Simulation summary

| crystal | symmetry | functional | result |
|---|---|---|---|
| UScMg$_{2}$N$_{4}$ | P2/m | r2SCAN | distance to the next valence band of its spin 0.89 eV |
| MnAgCsBr$_{4}$ | P2$_{1}$/m | r²SCAN+U+rVV10 | distance to the next valence band of its spin 0.25 eV |
| BiSr$_{4}$S$_{2}$ | Cmcm | r²SCAN+rVV10 | distance to the next valence band of its spin 0.00 eV |
| AmKFr$_{2}$F$_{6}$ | Fm$\bar{3}$m | r2SCAN | distance to the next valence band of its spin 0.00 eV |
| BaIrO5 | P-1 | r2SCAN | distance to the next valence band of its spin 0.00 eV |
| Ni$_{2}$TlCs$_{3}$F$_{9}$ | P$\bar{3}$m1 | r²SCAN+U | distance to the next valence band of its spin 1.23 eV |
| NpMg$_{2}$CaO$_{6}$ | R3 | r2SCAN | distance to the next valence band of its spin 0.76 eV; distance to the valence top of the other spin 0.70 eV |
| NpTm$_{2}$N$_{4}$ | Pbam | r2SCAN | distance to the next valence band of its spin 0.00 eV |
| β-MnB$_{4}$O$_{7}$ | - | r²SCAN+U | distance to the next valence band of its spin 0.05 eV |
| KCuPd2F8 | P-1 | r2SCAN | distance to the next valence band of its spin 0.43 eV |
| Rb2Co2PdS4 | C2/m | r2SCAN | distance to the next valence band of its spin 0.17 eV |
| AlMnLa$_{3}$S$_{7}$ | P6$_{3}$ | r2SCAN | distance to the next valence band of its spin 0.00 eV |
| Na$_{5}$CmO$_{4}$ | Immm | r2SCAN | distance to the next valence band of its spin 0.10 eV |
| Mn$_{3}$Sr$_{2}$O$_{8}$ | C2/m | r²SCAN+U | distance to the next valence band of its spin 0.18 eV |
| LiCm$_{2}$HO$_{3}$ | Immm | r2SCAN | distance to the next valence band of its spin 0.55 eV |
| CoCdBr$_{4}$ | C222$_{1}$ | r²SCAN+U+rVV10 | distance to the next valence band of its spin 0.01 eV |
| Ag$_{2}$AcO$_{4}$ | C2/c | r2SCAN | distance to the next valence band of its spin 0.91 eV |
| LaEuI4 | C2/c | r²SCAN+rVV10 | distance to the next valence band of its spin 0.00 eV |
| MoScBa$_{2}$O$_{6}$ | I4/mmm | r²SCAN+U | distance to the next valence band of its spin 1.51 eV |
| C$_{7}$H$_{12}$Cl$_{3}$CuNO | P$\bar{1}$ | r²SCAN+rVV10 | distance to the next valence band of its spin 0.01 eV |
| trigonal Rb3Na2PuF9 | P-3m1, trigonal | r2SCAN | distance to the next valence band of its spin 0.23 eV; distance to the valence top of the other spin 0.44 eV |
| BaMgVF6 | P-31c | r²SCAN+U | distance to the next valence band of its spin 0.00 eV |
| MnVO$_{5}$P | P$\bar{1}$ | r²SCAN+U | distance to the next valence band of its spin 0.00 eV |
| UNa$_{2}$Rb$_{3}$F$_{9}$ | P$\bar{3}$m1 | r²SCAN+U | distance to the next valence band of its spin 0.23 eV; distance to the valence top of the other spin 1.80 eV |
| Rb2PuI6 | P-1 | r²SCAN+rVV10 | distance to the next valence band of its spin 0.08 eV |
| Hf$_{3}$Gd$_{4}$O$_{12}$ | P$\bar{1}$ | r2SCAN | distance to the next valence band of its spin 0.03 eV |
| MnSr$_{2}$KBr$_{8}$ | P2/m | r²SCAN+U+rVV10 | distance to the next valence band of its spin 0.00 eV |
| NiPdF6 | Fm-3m | r²SCAN+U | distance to the next valence band of its spin 0.00 eV |
| AlGaCoO$_{4}$ | P4$_{1}$ | r²SCAN+U | distance to the next valence band of its spin 0.00 eV |
| RuRhF$_{6}$ | R$\bar{3}$ | r2SCAN | distance to the next valence band of its spin 0.00 eV |
| Ni$_{2}$Ba$_{2}$RbF$_{11}$ | I4/mmm | r²SCAN+U | distance to the next valence band of its spin 0.05 eV |
| CoCrO$_{4}$·H$_{2}$O | C2/c | r²SCAN+U | distance to the next valence band of its spin 0.11 eV |